Task: estimate the r2SCAN on HSE06 geometries result for a silicon–tin defect pair (Si<sub>i</sub>–Sn<sub>Si</sub>) in diamond cubic Si (charge +1, spin 1/2, about Cs symmetry, nucleus: Si with 6 Si at 2.43 to 2.77 Å and 1 Sn at 2.68 Å, part of the defect and with the most spin) (remark: this charge is never the stable one; the isotropic part lacks core polarization).
Answer: ²⁹Si isotropic hf coupling (A<sub>xx</sub> + A<sub>yy</sub> + A<sub>zz</sub>)/3 -79.4 MHz and axial spin-dipolar term b of the ²⁹Si A-tensor (A∥ = a<sub>iso</sub> + 2b) -27.7 MHz